According to PBEsol on HSE06 geometries, As_N–V_Ga in wurtzite GaN (charge -2, spin 1/2, about Cs symmetry, nucleus: Ga with 4 N at 1.87 to 2.00 Å, 3.93 Å from the atom with the most spin, mean of 2 alike) (remark: the isotropic part lacks core polarization) has a ⁶⁹Ga isotropic hyperfine coupling of -13.2 MHz and a ⁶⁹Ga anisotropic hyperfine parameter b (A∥ = a + 2b) of 1.38 MHz.